Calculations on the band of the O-H stretch of OH bonded to Si (2 modes per cell) at the reacting site before the step O-H* + SiMe3(NC4H8) → O-SiMe2(NC4H8)* + CH4 on OH-terminated amorphous SiO2 (4.1 OH nm⁻²) (1.5 nm² supercell) with r²SCAN+rVV10 (remark: one small patch, and a learned potential made the glass) yield a mean length of the stretching bonds of 0.960 Å and a Cartesian force constant between the bond's two atoms (along the bond) of 50.7 eV/Å².